Calculated properties

Formula; Case; Functional; Remark; Result
surface obtained by adsorbing 2.5 HCl per nm² on bare a-HfO2; removal of one surface atom as H2O(g), 1.20 nm² cell; HSE06//r²SCAN+rVV10; "not checked against measurements; a rebuilt layer, which a real surface needn't reach; an upper bound; one patch of a glass that a learned potential made"; minimum removal energy over the sites sampled, any ligands coming from the surface 1.17 eV
bare Si(100), with buckled dimers (p(2×2)); C atom (bonded to 3 H and C) of intact adsorbed HNEtMe, coverage 0.85 per nm²; HSE06 ΔSCF on r²SCAN+rVV10 geometries; not checked against measurements; core-level C 1s binding-energy shift (relative to C bonded to 3 H and C in gaseous HNEtMe) 0.01 eV